DFT results

cubic perovskite PbZrO3; PBE; GH 79.45 GPa; E_Hill 203.8 GPa; elastic stiffness constant C11 293.4 GPa; elastic stiffness constant C12 87.56 GPa; elastic stiffness constant C44 66.77 GPa [measured: C11 = 180 GPa (cubic perovskite, single crystal, paraelectric phase, just above Tc, slightly clamped, Brillouin light scattering), C44 = 71.3 GPa (cubic perovskite, single crystal, paraelectric phase, about 151 K above the antiferroelectric transition, Brillouin light scattering)]
ordered Hg0.5Cd0.5S (P4/mmm), with the lattice vectors of HgZnS2; PBE+D3(BJ); electronic density of states near the Fermi level (within about 0.2 eV) 0.233 states/eV per atom; average Fermi velocity 5.936 10⁵ m/s
WHfO4 (Cmmm); PBEsol; volume 11.8 Å^3/atom
AlTaCSi (R3m), with the lattice vectors of HfTaCSi; r2SCAN; electronic density of states near the Fermi level (within about 0.2 eV) 0.314 states/eV per atom; average Fermi velocity 6.007 10⁵ m/s
calcium lanthanum tantalum oxide Ca3LaTa3O12 (R3m); SevenNet-0 (machine-learned potential); volume 13.0 Å^3/atom
TaNbAl6 (C2/m); r2SCAN; electronic density of states near the Fermi level (within about 0.4 eV) 0.134 states/eV per atom
Sc-Cr-In compound Sc6Cr2In (Immm); PBE; a 8.987 Å; lattice parameter b 9.050 Å; length of lattice vector c 9.547 Å
palmierite-type Ba3Nb2O8, shear strain of +3.6% between the [0001] and [1-100] directions; PBEsol; E_strain 1.496 meV per atom; σ_shear 0.794 GPa
Mn-Ga compound Mn3Ga (Pm-3n); r2SCAN (remark: doubtful); formation energy from the elements -0.04 eV/atom
Cd6MgSeTe6 (Cm); PBE; volume 35.0 Å^3/atom
sodium gold copper phosphide NaAu2Cu2P4 (P-3m1); PBEsol (remark: doubtful); electronic density of states near the Fermi level (within about 0.2 eV) 0.395 states/eV per atom
HfSiO4 (Cmmm); PBE; softest optical mode frequency at q = 0 (negative if unstable) 152.1 cm⁻¹
barium thallium rhenium oxide Ba2TlReO6 (Fm-3m); PBE; softest optical mode frequency at q = 0 (negative if unstable) -217.6 cm⁻¹
SnSiO4 (P21/c), on the lattice of SnGeO4; PBE0@PBE; computed energy band gap 3.37 eV
HfTaC2 (P4/mmm), at 5 GPa; PET-OMAD-S (machine-learned potential); volume 11.3 Å^3/atom
Zr2TiSiO8 (I-4m2); PBE; volume 11.9 Å^3/atom